formula & space group & theory & remark & formation energy from the elements [eV atom⁻¹] \\
\hline
cubic Li2CuAs & #225 & LDA & - & -0.35 \\
trigonal KLiCu2Te2 & #164 & PBEsol & - & -0.55 \\
hexagonal TiSiC2 & #186 & rVV10 & doubtful: it includes the strain energy of another functional's geometry & -0.13 \\
monoclinic Cu2CdZnO4 & #8 & PBE & - & -0.73 \\
trigonal PbSiGe2 & #156 & PET-OMat-S (machine-learned potential) & - & 0.24 \\
monoclinic ScBN2 & #12 & SevenNet-l3i5 (machine-learned potential) & doubtful: it includes the strain energy of another functional's geometry & -1.14 \\
rhombohedral HfMoCN & #160 & PBE & - & -0.78 \\
rhombohedral InB6P2Sb5 & #160 & PBEsol & - & 0.25 \\
WTiCN & R3m & PET-OMat-S (machine-learned potential) & - & -0.70 \\
rock-salt GeC & Fm-3m & PBE+D3(BJ) & doubtful & 1.11 \\
RbV3P5O19 & P1 & PBE+U & - & -2.66 \\
monoclinic NaLi2F3 & #10 & PBE & doubtful: it includes the strain energy of another functional's geometry & -2.79 \\
trigonal ordered Sn0.0625Ge0.9375 & #156 & PET-OMat-S (machine-learned potential) & - & 0.02 \\
monoclinic InGa3Al2N6 & #8 & r2SCAN & doubtful: it includes the strain energy of another functional's geometry & -0.84 \\
W2TeMoO12 & Pmmm & PBEsol & - & -1.79 \\
orthorhombic ordered Ta0.75Nb0.25Ru & #47 & PBEsol & - & -0.27 \\